K<sub>3</sub>MoAsF<sub>5</sub> (P-1) was studied in r2SCAN+U, where its theoretical density equals 3.24 g/cm³ and its energy relative to competing phases equals 92 meV atom⁻¹. Within r2SCAN+rVV10, CsKSc2I6 (P-6) is found to have a theoretical density of 4.40 g/cm³, an energy relative to competing phases of 19 meV atom⁻¹, a cohesive energy per atom of 3.34 eV/atom and an electronic DOS g(E<sub>F</sub>) of 0.37 per eV per atom. the zirconium ruthenium platinum antimonide Zr<sub>2</sub>RuPtSb<sub>2</sub> (R3m) was studied in r²SCAN, where its theoretical density equals 9.40 g/cm³, its energy relative to competing phases equals 7 meV atom⁻¹ and its cohesive energy per atom equals 5.76 eV/atom. KAuSe2 (P4/mbm) was studied in r²SCAN, where its theoretical density equals 5.86 g/cm³, its energy relative to competing phases equals -51 meV atom⁻¹ and its cohesive energy per atom equals 3.04 eV/atom. Within PBE, the potassium chromium fluoride KCr<sub>2</sub>F<sub>5</sub> (P4/mmm) is found to have a theoretical density of 3.57 g/cm³, an energy relative to competing phases of 107 meV atom⁻¹ and a cohesive energy per atom of 4.27 eV/atom. Within r2SCAN+rVV10, SnSi<sub>2</sub>Br<sub>4</sub> (P-3m1) is found to have a theoretical density of 3.96 g/cm³, an energy relative to competing phases of 85 meV atom⁻¹ and a cohesive energy per atom of 3.31 eV/atom. the potassium lithium yttrium hydride K<sub>2</sub>LiYH<sub>5</sub> (P4/nmm) was studied in PBE, where its theoretical density equals 2.18 g/cm³, its energy relative to competing phases equals 21 meV atom⁻¹, its cohesive energy per atom equals 2.50 eV/atom and its electronic DOS g(E<sub>F</sub>) equals 0.09 per eV per atom. Within r2SCAN+rVV10, CsLuTe2 (R-3m) is found to have a theoretical density of 6.24 g/cm³, an energy relative to competing phases of -73 meV atom⁻¹ and a cohesive energy per atom of 4.17 eV/atom. Within r²SCAN, Hf<sub>7</sub>Ge<sub>3</sub>O<sub>20</sub> (P1) is found to have a theoretical density of 8.89 g/cm³ and a cohesive energy per atom of 6.90 eV/atom. Within r2SCAN+rVV10, the cesium niobium molybdenum telluride CsNbMo<sub>2</sub>Te<sub>3</sub> (P2<sub>1</sub>/m) is found to have a theoretical density of 6.35 g/cm³, an energy relative to competing phases of 11 meV atom⁻¹ and a cohesive energy per atom of 4.50 eV/atom. Within r²SCAN, the rubidium copper fluoride RbCuF<sub>4</sub> (I4/mcm) is found to have a theoretical density of 3.66 g/cm³, an energy relative to competing phases of 37 meV atom⁻¹ and a cohesive energy per atom of 3.47 eV/atom. Within r2SCAN+U, CrGeO3 (P21/c) is found to have a theoretical density of 5.91 g/cm³. Within PBE, double perovskite Ba2ScNbO6 (Fm-3m) is found to have a theoretical density of 5.94 g/cm³, an energy relative to competing phases of -64 meV atom⁻¹ and a cohesive energy per atom of 6.48 eV/atom. Within r²SCAN, Fe2RuIrAl (I4mm) is found to have a theoretical density of 11.01 g/cm³, an energy relative to competing phases of 54 meV atom⁻¹, a cohesive energy per atom of 5.67 eV/atom and an electronic DOS g(E<sub>F</sub>) of 0.44 per eV per atom. IrB<sub>3</sub>S<sub>3</sub> (R-3) was studied in r²SCAN, where its theoretical density equals 6.29 g/cm³, its energy relative to competing phases equals 210 meV atom⁻¹ and its cohesive energy per atom equals 5.17 eV/atom. Within r²SCAN, the Mn-Fe-Ga compound Mn<sub>4</sub>Fe<sub>11</sub>Ga<sub>5</sub> (P4/mmm) is found to have a theoretical density of 7.86 g/cm³, an energy relative to competing phases of 21 meV atom⁻¹, a cohesive energy per atom of 4.03 eV/atom and an electronic DOS g(E<sub>F</sub>) of 0.53 per eV per atom. Within rev-vdW-DF2, LiSO<sub>3</sub>F (C2/m) is found to have a theoretical density of 2.26 g/cm³ and an energy relative to competing phases of -32 meV atom⁻¹. Experiment gives Fe2TiO5 (pseudobrookite, Cmcm) a density of 4.36 g/cm³. the iron titanium oxide Fe<sub>2</sub>TiO<sub>5</sub> (P-1) was studied in r2SCAN+U, where its theoretical density equals 4.73 g/cm³ and its energy relative to competing phases equals 25 meV atom⁻¹. the thallium zinc chloride TlZnCl<sub>3</sub> (Cmcm) was studied in r2SCAN+rVV10, where its theoretical density equals 5.39 g/cm³ and its cohesive energy per atom equals 2.93 eV/atom. TiTaTe (P4/nmm) was studied in r2SCAN+rVV10, where its theoretical density equals 9.32 g/cm³, its energy relative to competing phases equals 41 meV atom⁻¹, its cohesive energy per atom equals 5.76 eV/atom and its electronic DOS g(E<sub>F</sub>) equals 0.59 per eV per atom. In the lab, NbO (Pm-3m) shows a density of 7.3 g/cm³ (X-ray). Within PBEsol, the niobium oxide NbO (Pm-3m) is found to have a theoretical density of 7.37 g/cm³ and an electronic DOS g(E<sub>F</sub>) of 0.39 per eV per atom. the cesium copper fluoride Cs<sub>3</sub>CuF<sub>5</sub> (C2/c) was studied in r²SCAN, where its theoretical density equals 4.55 g/cm³, its energy relative to competing phases equals 93 meV atom⁻¹ and its cohesive energy per atom equals 3.67 eV/atom. Within r²SCAN, Bi<sub>3</sub>O<sub>3</sub>(OH)F<sub>2</sub> (P1) (spin polarization neglected) is found to have a theoretical density of 7.25 g/cm³ and a cohesive energy per atom of 3.82 eV/atom. Within r²SCAN, Li<sub>2</sub>Ag<sub>2</sub>SiTe<sub>4</sub> (I-42m) is found to have a theoretical density of 5.21 g/cm³, an energy relative to competing phases of 84 meV atom⁻¹ and a cohesive energy per atom of 2.90 eV/atom.